First-principles data

a-HfO2 with OH coverage of 6.7 nm⁻², surface Hf atom (bonded to 5 O, and to O of the adsorbate; 2.9 Å below the adsorbate-free surface's top heavy atom) beside intact adsorbed Ti(OMe)4, coverage 0.84 per nm² / r²SCAN ΔSCF on r²SCAN+rVV10 geometries (remark: its lab check passed, but had no case like this; one small patch, and a learned potential made the glass; a bond of the surface opens; less sure for a transition metal in a compound) / ΔBE(Hf 4f7/2) vs. the substrate peak 0.29 eV / initial-state contribution to the substrate-referenced hafnium 4f7/2 binding-energy shift 0.19 eV / final-state contribution to the Hf 4f7/2 core-level shift relative to the substrate peak 0.10 eV
OH/H-terminated Si0.5Ge0.5(100) (OH on Si and H on Ge of each dimer, alternating sides along the row), Hf atom (bonded to 4 N, and to O of the surface) of intact adsorbed Hf(NMe2)4, coverage 0.82 per nm² / PBEsol ΔSCF on r²SCAN+rVV10 geometries (remark: not checked against measurements; one random arrangement of the alloy; at best metastable, as a reacted form is lower; less sure, as electrons probably drifted into a level that the hole pulls down; less sure for a transition metal in a compound) / Hf 4f7/2 core-level binding energy shift relative to hafnium bonded to 4 nitrogen atoms in gas-phase tetrakis(dimethylamido)hafnium -0.16 eV
clean Cu(100) surface, Hf atom (bonded to 4 Cl, and to 5 Cu of the surface) of intact adsorbed HfCl4, coverage 0.99 per nm² / RPBE ΔSCF on r²SCAN+rVV10 geometries (remark: not checked against measurements; less sure for a transition metal in a compound) / shift in Hf 4f7/2 core ionisation energy (binding energy plus adsorbate-free surface work function) relative to hafnium attached to 4 Cl in HfCl4 gas -3.73 eV